DFT results

- Ba₂Pd₆GaAs in R3̄m: DFT (PBEsol) formation energy -0.63 eV per atom
- beta-tetrathiafulvalene (C₆H₄S₄), at p = 1.5 GPa: rVV10 lowest q = 0 optical phonon frequency ν_opt (minus sign if imaginary) 32.00 1/cm
- Ta₄TiAl₃ in Fmmm: optPBE-vdW formation energy -0.16 eV per atom
- ZrMoSi in P-62m: optPBE-vdW (remark: doubtful: it includes the strain energy of another functional's geometry) total-energy difference E − E_Pnma 80.80 meV/atom
- Hf2V3N5 in P-6m2: SevenNet-l3i5 (machine-learned potential) formation energy -1.13 eV per atom
- AlBiO₃ in C2/m, +2% biaxial strain parallel to (001): TASK computed smallest valence-to-conduction band gap at the same k-point 4.210 eV
- AgZnCdTlS₄ in C2: HSE06 hybrid DFT computed electronic band gap 1.43 eV
- MoO3-II in P21/m, -1.5% biaxial strain in the (001) plane: MS-B86bl median optical transition energy 5.636 eV